Formula & Space group & Functional & Magnetization M [μ_B/atom] \\
\hline
InCl3 & P63/mmc, no. 194 & r2SCAN+rVV10 & 0.00 \\